Calculated properties

Si(110), with one H on each top Si atom, etch step (*Si)SiF3 + H2O(g) → *SiH + SiF3(OH)(g) (H2O breaking the last Si-Si back bond; once the site has reacted with 2 HF), 1.25 nm² cell by HSE06-D3(BJ)//r²SCAN+rVV10 with a CCSD(T) cluster correction (remark: r2SCAN+rVV10 missed its lab check on barriers; may include the relief of strain in an etched pit) => E_a,rev (from adsorbed products) 3.71 eV